DFT results

With r²SCAN, we obtain for the recoil ejection of O from the surface of Ru(0001), with a quarter layer of O in hcp hollows (2×2) (kick 25° from the outward normal at a random open azimuth to the O atom, which has 3 O-Ru bonds to the surface and is outermost, 1.01 nm² cell at 0 K) an average O-Ru bond length to the surface before the kick of 2.00 Å, a Bader effective charge of the struck oxygen atom before momentum transfer of -0.87 e and an average QTAIM charge of the Ru atoms directly bonded to it before the impulse of 0.22 e.